| Formula | Space group | Case | Functional | WGP extinction ratio at 193 nm [dB] | Wire-grid transmittance T at λ = 193 nm [%] |
|---|---|---|---|---|---|
| KAg<sub>3</sub>Zn<sub>2</sub> | P6/mmm | - | Meep, on r²SCAN | 4.3 | 17 |
| CaFe<sub>2</sub>Si<sub>2</sub> | I4/mmm | - | Meep, on r²SCAN | 22.7 | 28 |
| CaCo<sub>3</sub>V<sub>4</sub>O<sub>12</sub> | Im-3 | - | Meep, on r²SCAN | 27.2 | 29 |
| Zn<sub>3</sub>WN<sub>4</sub> | Pmn2<sub>1</sub> | - | Meep, on r²SCAN with the gap of HSE06 | 36.6 | 21 |
| rock-salt SnTe | Fm-3m | - | Meep, on r²SCAN with the gap of HSE06 | 16.7 | 26 |
| BaAg4Ga2 | Cmmm | - | Meep, on r²SCAN | 7.4 | 21 |
| Hf<sub>3</sub>PSe<sub>3</sub> | Pm-3m | - | Meep, on r²SCAN+rVV10 | 27.6 | 28 |
| La<sub>2</sub>PtCu<sub>3</sub> | Fmmm | - | Meep, on r²SCAN | 12.7 | 26 |
| UIr<sub>2</sub>Ge<sub>2</sub> | P4/nmm | - | Meep, on r²SCAN | 27.9 | 28 |
| Bi4Te5Se | C2/m | - | Meep, on r²SCAN+rVV10 | 8.0 | 22 |
| Ca<sub>5</sub>Bi<sub>3</sub> | P6<sub>3</sub>/mcm | - | Meep, on r²SCAN | 9.1 | 24 |
| La2MgO4 | Cmce | - | Meep, on r²SCAN with the gap of HSE06 | 11.5 | 22 |
| CuNiMnO4 | P4122 | - | Meep, on r²SCAN+U with the gap of HSE06 | 29.7 | 28 |
| joséite-B (Bi<sub>4</sub>Te<sub>2</sub>S) | - | - | Meep, on r²SCAN+D4 | 2.5 | 15 |
| wolframite-type ScNbO<sub>4</sub> | - | gap: G0W0, wavelength: 193, period: 100, width: 30, height: 150 | Meep, on r²SCAN with the gap of G₀W₀@r²SCAN | 34.6 | 12 |
| Zn3Al4Cr2O12 | C2/m | - | Meep, on r²SCAN+U with the gap of HSE06 | 4.8 | 71 |
| α-Ti | - | - | Meep, on r²SCAN | 8.1 | 21 |
| As<sub>4</sub>SeS<sub>2</sub> | R-3m | - | Meep, on r²SCAN+rVV10 | 11.6 | 26 |
| Y<sub>4</sub>Bi<sub>3</sub>Te | I4/mmm | - | Meep, on r²SCAN+rVV10 | 20.4 | 31 |
| MgGaAlS4 | Pnma | - | Meep, on r²SCAN with the gap of HSE06 | 34.7 | 15 |
| Bi8Se7 | P-3m1 | - | Meep, on r²SCAN+rVV10 | 4.3 | 18 |
| CaCr3(P2O7)2 | P21/c | - | Meep, on r²SCAN+U with the gap of HSE06 | 1.6 | 87 |
| SrCdBi<sub>2</sub> | I4/mmm | - | Meep, on r²SCAN+rVV10 | 8.0 | 25 |
| SrNi<sub>4</sub>O<sub>8</sub> | R-3m | - | Meep, on r²SCAN+U with the gap of HSE06 | 10.7 | 24 |
| AcVO<sub>4</sub> | I4<sub>1</sub>/amd | - | Meep, on r²SCAN+rVV10 with the gap of HSE06 | 20.7 | 37 |
| Hf<sub>2</sub>SnSb<sub>3</sub> | P-4m2 | - | Meep, on r²SCAN+rVV10 | 17.3 | 36 |
| NiFe<sub>2</sub>Ti<sub>3</sub>(PO<sub>4</sub>)<sub>6</sub> | R3 | - | Meep, on r²SCAN+U with the gap of HSE06 | 9.9 | 47 |
| ordered Sr<sub>0.75</sub>Ca<sub>0.25</sub>Si<sub>2</sub> | R32 | - | Meep, on r²SCAN | 11.8 | 28 |